First-principles data

compound	space group	theory	atomic volume [Å3/atom]
Cs2LiAlH6 (cesium lithium aluminum hydride)	Fm-3m, No. 225	HSE06	15.0